Simulation summary

With GGA-PBEsol, we obtain for Ru₅RhPt₂ in P3m1, #156 (+1.5% uniaxial strain along [11-20]) a volume of 13.9 Å³ per atom.

Calculations on C₁₂H₁₂S₄ in P2₁/c, #14 (at 4 GPa) with DFT-LDA yield an electron effective mass of 3.71 electron masses.

Calculations on CrNi₃Al₂ in Cmmm, #65 (on the lattice of CrRu3Al2) with GGA-PBEsol yield a calculated band gap of 0.00 eV.

With HSEsol, we obtain for LuCu₂As₂ in P3̄m1, #164 a density of states within about 0.2 eV of the Fermi level of 0.323 states/eV per atom.